magnetite (Fe₃O₄) (space group Fd3̄m), Ni at the Fe position (4-fold site), 1-in-12 replacement by GGA-PBEsol → density of states within about 0.4 eV of the Fermi level 0.660 states/eV per atom, spin polarisation near the Fermi level -27.27 %, net spin moment of the cell 17.79 μB, largest spin moment on one atom 3.427 μB
MgGeN₂(112̄0) surface (space group P3m1), d_slab = 8.0 Å by GGA-PBEsol → electron affinity 4.2 eV